[PBE+D3(BJ)] diantimony tritelluride (Sb2Te3) in R-3m, -1% biaxial strain in the (0001) plane: ε_zz (z normal to the (0001) plane) = 1.079 %
[rev-vdW-DF2] WMoSTe3 in P3m1, +1.2% biaxial strain in the (0001) plane: ε_zz (z normal to the (0001) plane) = -0.569 %
[GGA-PBEsol] TaCoAl10 in R-3, -2.4% biaxial strain in the (0001) plane: ε_zz (z normal to the (0001) plane) = 1.399 %
[GGA-PBEsol] hcp Co in P63/mmc, -2% biaxial strain in the (0001) plane: ε_zz (z normal to the (0001) plane) = 1.134 %
[GGA-PBE] Cu6GaBi in P-6m2, +1% biaxial strain in the (0001) plane: ε_zz (z normal to the (0001) plane) = -1.037 %
[r²SCAN] V3MoO6 in R3, +0.8% biaxial strain in the (0001) plane (remark: doubtful): ε_zz (z normal to the (0001) plane) = -0.834 %
[PBE+D3(BJ)] ZrPCl in P3m1, -2.4% biaxial strain in the (0001) plane: ε_zz (z normal to the (0001) plane) = 1.007 %
[PBE+D3(BJ)] ordered In0.75Ga0.25Se0.5S0.5 in P3m1, -1.5% biaxial strain in the (0001) plane: ε_zz (z normal to the (0001) plane) = 1.009 %